When one CO molecule in normal-density amorphous SiO2 generated by bond switching (bottleneck of one cell, ring = 8 Si + 8 O, d(bottleneck center–nearest atom) = 2.41 Å in the unperturbed host, guest–host d_min = 2.49 Å for C···O) is calculated with r²SCAN+rVV10 (remark: the glass is a bond-switching model), the length of the jump through the saddle point is 4.1 angstrom, the maximum net host-atom displacement Δr_max for the jump is 0.3 angstrom, the activation energy for that single hop out of the shallower well (coarser computational settings) is 0.35 eV and the barrier height of that single hop above the lower of its two minima, at coarser numerical settings is 0.38 eV.